r²SCAN and r²SCAN+rVV10 gives WOBr4 [I4] an ε_s of 9.0. DFT (r2SCAN) gives Zr3Ni4Bi4 [I-42m] an ε_s of 24.5. r²SCAN+U and HSE06 gives Ba2CrWO6 [I4/mmm] an ε_s of 24.1. PBEsol+U gives MgMo2O4 [Fd-3m] an ε_s of 8.9. DFT (r2SCAN) predicts that cubic ZrO2 [Fm-3m] has an ε_s of 39.8. When it is measured, the static permittivity is 27.2 (cubic). PBEsol+U gives SrPd4O8 [R-3m] an ε_s of 10.3. DFT (r2SCAN) gives Zn3Al2SeS5 [R3] an ε_s of 8.1. DFT (r2SCAN) gives Ba2ScO3F [I4mm] an ε_s of 17.9. DFT (r2SCAN) gives ScPO4·2H2O [P21/c] an ε_s of 6.5. r²SCAN and r²SCAN+rVV10 predicts that AgInTe2 [Pna21] has an ε_s of 11.3. In experiments on AgInTe2 (I-42d), the static permittivity is 16.1 (298 K). DFT (r2SCAN) predicts that La2CuAlS5 [Cmc21] has an ε_s of 18.1. DFT (r2SCAN) predicts that SrYCuSeS2 [Cmcm] has an ε_s of 14.4. r²SCAN+U and HSE06 gives RbMnF4 [P21/c] an ε_s of 6.4. DFT (r2SCAN) predicts that La2TeO6 [P212121] has an ε_s of 14.3. DFT (r2SCAN) gives Na3MoO3F3 [R3] an ε_s of 6.0. r²SCAN+U and HSE06 predicts that Mg6NiMnO8 [P4/mmm] has an ε_s of 11.2.